{"compound": "C11H19Cl2FeN2PS", "space_group": "P-1, triclinic", "method": "r²SCAN+rVV10", "splitting between the top valence band and the next same-spin band [eV]": 0.00, "energy offset to the valence-band maximum of the other spin channel [eV]": 1.42}
{"compound": "Cs2CeAsS3Cl2", "space_group": "Pnma", "method": "r²SCAN+rVV10", "splitting between the top valence band and the next same-spin band [eV]": 0.00, "energy offset to the valence-band maximum of the other spin channel [eV]": 1.05}
{"compound": "RaNi3V2O8(OH)2", "space_group": "R-3m, rhombohedral", "method": "r²SCAN+U", "splitting between the top valence band and the next same-spin band [eV]": 0.14}
{"compound": "LaTiOsO6", "space_group": "P312, trigonal", "method": "r²SCAN", "splitting between the top valence band and the next same-spin band [eV]": 0.01}
{"compound": "PbVF5", "space_group": "I4/m, tetragonal", "method": "r²SCAN+U", "splitting between the top valence band and the next same-spin band [eV]": 0.00, "energy offset to the valence-band maximum of the other spin channel [eV]": 0.00}
{"compound": "Ba2UPuO6", "space_group": "I4/m, tetragonal", "method": "r²SCAN+U", "splitting between the top valence band and the next same-spin band [eV]": 0.06, "energy offset to the valence-band maximum of the other spin channel [eV]": 2.86}
{"compound": "clinopyroxene CaMnGe2O6", "method": "r²SCAN+U", "splitting between the top valence band and the next same-spin band [eV]": 0.06}
{"compound": "Tm2Cu2O5", "space_group": "Pna21, orthorhombic", "method": "r²SCAN", "splitting between the top valence band and the next same-spin band [eV]": 0.00}
{"compound": "BaFe2CmO5", "space_group": "P4/mmm, tetragonal", "method": "r²SCAN+U", "splitting between the top valence band and the next same-spin band [eV]": 1.06}
{"compound": "Mn2O3(OH)", "space_group": "Pmc21, orthorhombic", "method": "r²SCAN+U", "splitting between the top valence band and the next same-spin band [eV]": 0.43}
{"compound": "K2BaUTe4", "space_group": "P2/m, monoclinic", "method": "r²SCAN+rVV10", "splitting between the top valence band and the next same-spin band [eV]": 0.31}
{"compound": "TiTa2O6", "space_group": "P42/mnm, tetragonal", "method": "r²SCAN+U", "splitting between the top valence band and the next same-spin band [eV]": 0.00}